Simulation summary

Ti6ZrHfSi8 (Cmmm, #65) was studied in WC (remark: doubtful: it includes the strain energy of another functional's geometry), where its HfTi3Si4–ZrTi3Si4 mixing energy (Pmmm endmembers as reference) equals -0.003 meV per atom.